Computed values

- WMoSe2Te2, sheet: PBE (remark: doubtful) valence band maximum below the vacuum level 5.4 eV
- Cu7Zn (P2/m), neutral Cu monovacancy (VCu) (site 4 of 5), 32-atom host supercell: PBEsol electronic density of states near the Fermi level (within about 0.4 eV) 0.311 states/eV per atom
- Hg2ZnTeS2 (Imm2), (100) facet, 8.6 Å thick layer: r2SCAN valence band maximum below the vacuum level 5.8 eV
- Al6PAs5 (P3m1), neutral As vacancy (site 4 of 5), 48-atom cell: PBE (remark: doubtful: the moment doesn't fit the electron count, so bands are partly filled on this k-mesh) total magnetization of the cell 0.769 μ_B, highest spin moment of any atom 0.050 μ_B
- Zn6As3BrCl2 (P31m), (10-10) surface, 12.3 Å film: PBEsol valence band maximum below the vacuum level 4.9 eV
- NaAgO (I4/mmm), neutral Li at an interstitial site (Li(i)), relative to the pure elements, supercell of 36 atoms: PET-OMat-S+D3(BJ) (machine-learned potential) E_form -1.5 eV
- TaWMo3 (Cm), (010) facet, 4.5 Å thick layer: PBEsol electronic density of states near the Fermi level (within about 0.2 eV) 1.127 states/eV per atom
- hexagonal GaTe: LDA electronic density of states near the Fermi level (within about 0.2 eV) 0.025 states/eV per atom
- Si3C (R3m), substitutional Mg on the Si site (MgSi) (next to 3 C), 1 of 21 replaced: PBEsol electronic density of states near the Fermi level (within about 0.4 eV) 0.193 states/eV per atom
- Cs2ClI (R-3m), (11-20) facet, 10.0 Å thick layer: PW91 conduction band minimum below the vacuum level 1.4 eV
- Ta3NbC4 (Pm-3m): PBE (remark: doubtful: the k-mesh, or the interpolation on it, may be too coarse) electronic density of states near the Fermi level (within about 0.4 eV) 0.332 states/eV per atom
- NbWN2I2 (Cm), ultrathin sheet, 1 ML: LDA (remark: doubtful: the cells may differ in a second way, such as a distortion that only some of them made, so their differences needn't come from the stated change) cleaving energy 0.0 J/m2
- CuRh (P4/mmm): PBE volume per atom 13 Å^3/atom
- Sn3Ge5S3Se5 (Pm), sheet, 1 layer: r2SCAN (remark: doubtful) valence band maximum below the vacuum level 4.8 eV
- CuAu-ordered AlGaAs2 (P-4m2): MACE-MPA-0 (machine-learned potential) formation energy referenced to the F-43m phases of AlAs and GaAs -2.032 meV/atom
- half-Heusler ScNiSb, (110) facet, 10.7 Å thick layer: PBE (remark: doubtful: it includes the strain energy of another functional's geometry) γ_surf 1.4 J/m2
- Ag2Tl2AsCl (Pmn2_1), (100) facet, 9.2 Å thick layer: PBE valence band maximum below the vacuum level 4.3 eV
- 2H-SnS2 (P-3m1), sheet, 2 layers: LDA valence band maximum below the vacuum level 6.9 eV; vs experimental value: SnS2 (P-3m1): ionisation energy = 6.44 eV (single crystal, 300 K, slight surface contamination, possible band bending, XPS)
- rock-salt SnS (Fm-3m): r2SCAN highest Γ-point phonon frequency of the simulation cell 105.8 cm⁻¹
- Mg2SnSiN4 (I-4), (100) surface, 9.5 Å film: PBEsol valence band maximum below the vacuum level 5.4 eV
- In3Sb3SeTe5S3 (Cm): PBE+D3(BJ) average bond length from Te to its 3 closest atoms 2.990 Å, average bond length from S to its 3 closest atoms 2.708 Å
- AlBN2 (R3m), (11-20) facet, 14.2 Å thick layer: PBEsol (remark: doubtful: the cells may differ in a second way, such as a distortion that only some of them made, so their differences needn't come from the stated change) valence band maximum below the vacuum level 4.8 eV
- IrPtGeSi (Pmc21): LDA electronic density of states near the Fermi level (within about 0.2 eV) 0.152 states/eV per atom
- YScN2 (C2/m), substitutional C on the N site (CN) (next to 3 Sc and 3 Y), x_C = 8.33%: LAK (remark: doubtful: the moment doesn't fit the electron count, so bands are partly filled on this k-mesh) total magnetization of the cell 0.865 μ_B, highest spin moment of any atom 0.246 μ_B